H diffusion along the coincidence interface of Ir(111) with N-terminated WC-type TaN(0001), matched at 16:13 surface cells, rotated by 13.9°, TaN strained by 2.7% and 2.7%; DFT-r2SCAN (remark: this method missed its lab check; an idealized interface); activation energy for diffusion along [-101] (including any defect formation energy): 1.12 eV; activation energy for diffusion along [1-21] (including any defect formation energy): 1.12 eV; activation energy difference relative to bulk diffusion, along the easiest direction: 0.82 eV; lowest grain-boundary diffusion activation energy relative to bulk, including the segregation energy: -0.66 eV
CoClI···AlClI2 product complex formed by gas-phase ligand exchange between CoCl2 and AlI3, total spin 3/2; ωB97X-D3(BJ); net spin population on the first reactant fragment: 2.74
α-cristobalite SiO2(101) slab with single (Q3) silanols at a coverage of 4.9 nm⁻², adsorbed product of the step O-GeCl3* + Sb(SiMe3)3 → O-GeCl2(Sb(SiMe3)2)* + SiMe3Cl (earlier: GeCl4 binds at O-H and loses Cl as HCl), areal coverage of 0.61 per square nanometer; r2SCAN on r2SCAN+rVV10 geometries (remark: the product may have lower forms); ΔE_vac (adsorbate-covered minus adsorbate-free surface): -0.53 eV
ZrSiO4 [I41/amd], F on O's site next to La on Zr's site, charge 0, atom: F with 1 Si at 1.65 Å, 1 La at 2.41 Å and 1 Zr at 2.46 Å, part of the defect; r2SCAN ΔSCF (remark: such values missed their lab check, which had only other elements); F 1s core-level shift with respect to F_O in the +1 charge state: -0.33 eV; initial-state contribution to the F 1s core-level shift relative to substitutional F on the O site in charge state +1: -0.42 eV; F 1s XPS shift due to final-state effects (referenced to fluorine substituting for oxygen in the +1 charge state): 0.09 eV